{"formula": "Ba2WO3F4", "sg": "Cc, monoclinic", "case": "substitutional Pm impurity at the Ba site (PmBa), site 4a at 0 0.12 0", "xc": "r2SCAN with HSE06 band edges", "remark": "further charges may be stable", "300 K emission peak width (FWHM) for capture of a VBM hole by the 0 charge state [eV]": 0.72}
{"formula": "Mg2SnS4", "sg": "Pnma", "case": "Cr on Sn's site", "xc": "r2SCAN with HSE06 band edges", "300 K emission peak width (FWHM) for capture of a VBM hole by the -1 charge state [eV]": 0.44}